FePtNiSi3 (iron platinum nickel silicide) (Pmm2, orthorhombic) by DFT-r2SCAN -> computed energy band gap 0.00 eV
ordered Ba2CaSn0.5Ge0.5Te4 (C2/m, monoclinic) by SevenNet-0 (machine-learned potential) -> cell volume per atom 37.5 Å^3/atom
InCrGaF6 (indium chromium gallium fluoride) (C2, monoclinic) by DFT-PBEsol (remark: doubtful: two programs disagree under PBEsol) -> computed energy band gap 0.95 eV
TiMoReS6 (P3m1) by r2SCAN+rVV10 -> average DOS within approximately ±0.2 eV of the Fermi level 0.358 states/eV per atom, highest spin magnetic moment among all atomic sites 0.384 μ_B